We ran transition-state theory on HSE06-D3(BJ)//r2SCAN+rVV10 on tetrakis(dimethylamido)hafnium adsorbed on a full inhibitor layer of dichlorodimethylsilane (bound by SiMe2Cl2 + H* → SiC2H6Cl* + HCl; 3.3 per nm²), less one molecule per cell, on amorphous HfO2 with 6.7 OH per 100 Å² of surface (in-plane cell area 1.19 nm²) (remark: not checked against measurements; one patch of a glass that a learned potential made; with estimated vibrations) and found that its Arrhenius activation energy of molecular desorption (250 °C) is 0.76 eV, its log10 of the rate constant of molecular desorption in s⁻¹ (150 °C) is 10.0, its log10 of the rate constant of molecular desorption in s⁻¹ (250 °C) is 11.8 and its log10 of the rate constant of molecular desorption in s⁻¹ (350 °C) is 12.9.
We ran transition-state theory on optB88-vdW//r2SCAN+rVV10 on the reaction [C4H10O2Si]H* + Ru(EtCp)2 → [C4H10O2Si]Ru(EtCp)* + EtCpH (Ru(EtCp)2 = bis(ethylcyclopentadienyl)ruthenium) at a full inhibitor layer of butyltrihydroxysilane (bound by Si(nBu)(OH)3 + H* → SiC4H11O2* + H2O; 2.8 per nm²) on amorphous SiO2 with 4.1 OH per nm² (1.45 nm² cell, gas at 10 Pa) (remark: not checked against measurements; one patch of a glass that a learned potential made; the slab has a lower form; with estimated vibrations) and found that its log10 of the net rate per site in s⁻¹, ignoring competing reactions (150 °C) is -13.5, its log10 of the net rate per site in s⁻¹, ignoring competing reactions (250 °C) is -10.6 and its log10 of the net rate per site in s⁻¹, ignoring competing reactions (350 °C) is -9.2.
When the reaction AlH3(NMe3) → AlH2(NMe3)* + H* (AlH3(NMe3) = trihydrido(trimethylamine)aluminium) on clean (100)-oriented TiN surface (in-plane cell area 1.16 nm²) is calculated with r2SCAN+rVV10 (remark: not checked against measurements; its electronic state is in doubt), the reaction energy (from the separated reactants to the adsorbed products) is -1.22 eV.
We ran r2SCAN+rVV10 on MoF6 adsorbed on a full inhibitor layer of ethanol (bound by EtOH → C2H5O* + ½ H2; 6.7 per nm²) on bare W(110) surface (in-plane cell area 1.48 nm²) (remark: it binds more strongly between the inhibitors; the adsorbed precursor is ionized, so this holds only at about one per cell) and found that its shortest distance from the molecule's F to an inhibitor's H is 2.29 Å, its height of the precursor's Mo above the undisturbed layer's top heavy atom is 2.2 Å and its net Bader charge of the adsorbed molecule is -0.85 e.
We ran optB88-vdW//r2SCAN+rVV10 on the reaction Co(CO)3(NO) → Co(CO)2(NO)* + CO* on bare Ru(0001) (1.01 nm² cell) (remark: not checked against measurements) and found that its reaction energy (from the separated reactants to the adsorbed products, with the surface annealed) is -3.55 eV.
We ran transition-state theory on r2SCAN+rVV10 on (2,4-dimethylpentadienyl)(ethylcyclopentadienyl)ruthenium adsorbed on a full inhibitor layer of aniline (bound by aniline → C6H6N* + ½ H2; 5.4 per nm²), less one molecule per cell, on bare Cu(111) surface (1.48 nm² surface unit cell, gas-phase pressure of 10 Pa) (remark: not checked against measurements; with estimated vibrations) and found that its log10 of the equilibrium fractional coverage by the intact molecule, ignoring reactions (250 °C) is -10.0.
When H2 adsorbed on a full inhibitor layer of pyridine (bound by pyridine → C5H4N* + ½ H2; 4.6 per nm²) on bare Mo(110) (1.54 nm² cell) is calculated with optB88-vdW//r2SCAN+rVV10 (remark: r2SCAN+rVV10 missed its lab check on layers' densities and losses), the molecular adsorption energy (negative if bound) is -0.09 eV.
We ran transition-state theory on HSE06-D3(BJ)//r2SCAN+rVV10 on the reaction MoCl5 → MoCl4* + Cl* on Ge(100)-(2×1), with one H on each dimer atom (1.28 nm² cell, gas at 10 Pa) (remark: r2SCAN+rVV10 missed its lab check on sticking probabilities; a lower path may exist; an electron probably moves on adsorption; its electronic state is in doubt; the product can fall back, so it assumes a further step that takes 1 s; with estimated vibrations) and found that its log10 of the net rate per site in s⁻¹, ignoring competing reactions (150 °C) is 1.6, its log10 of the net rate per site in s⁻¹, ignoring competing reactions (250 °C) is 0.9, its log10 of the net rate per site in s⁻¹, ignoring competing reactions (350 °C) is -1.1 and its log10 of the net rate per site in s⁻¹, ignoring competing reactions (450 °C) is -2.7.